DFT results

We ran DFT (r2SCAN) on intermetallic CaZnGa (space group P63/mmc, hexagonal) and found that its mean Bader charge (Ca) is 1.36 e, its mean Bader charge (Zn) is -0.54 e and its mean Bader charge (Ga) is -0.83 e.

We ran DFT (r2SCAN) on Y2Pd3Au3 (space group R32) and found that its states at Fermi level with spin-orbit coupling is 0.49 per eV per atom.

We ran DFT (r2SCAN) on FeNiPt6 (space group P4/mmm) and found that its electrons per atom (filled shells, Fe 3d) is 6.4, its band centre from the Fermi level (filled shells, Fe 3d) is -4.06 eV, its electrons per atom (filled shells, Ni 3d) is 8.7, its band centre from the Fermi level (filled shells, Ni 3d) is -1.78 eV, its electrons per atom (filled shells, Pt 5d) is 9.0 and its band centre from the Fermi level (filled shells, Pt 5d) is -3.65 eV.

When intermetallic LaNiRhGa2 (space group P4/nmm, tetragonal) is calculated with DFT (r2SCAN), the width of hyperbolic range is 0.00 eV and the mean interband ε2 from 800 to 2500 nm is 37.